Simulation summary

When Pb$_2$MnO$_3$ in P-3m1, #164 is calculated with DFT-r2SCAN, the largest atomic spin magnetic moment is 3.894 Bohr magnetons. We ran HSE06+D3(BJ) on VSn$_2$S$_4$Se$_2$ in Cm, #8 (FM spin arrangement) and found that its largest atomic spin magnetic moment is 1.180 Bohr magnetons. We ran DFT-HSE06 on Tm$_2$PdPtP$_2$ in P-4m2, #115 and found that its largest atomic spin magnetic moment is 2.005 Bohr magnetons. When Hf$_2$TiIrO$_8$ in C2/m, #12 is calculated with DFT-HSE06, the largest atomic spin magnetic moment is 0.725 Bohr magnetons. When KCoNiF$_6$ in Imma, #74 is calculated with PBE+U, the largest atomic spin magnetic moment is 3.260 Bohr magnetons. We ran DFT-HSE06 on Na$_6$CrFeSi$_2$C$_2$O$_{14}$ in Pm, #6 (remark: not the ground state) and found that its largest atomic spin magnetic moment is 4.129 Bohr magnetons. When Hf2MnSe3S3 in Cm is calculated with r²SCAN+rVV10, the largest atomic spin magnetic moment is 3.390 Bohr magnetons. We ran DFT-r2SCAN on BaCaRuInO$_6$ in F-43m, #216 (in the BaCaRuAlO$_6$ lattice) and found that its largest atomic spin magnetic moment is 1.682 Bohr magnetons.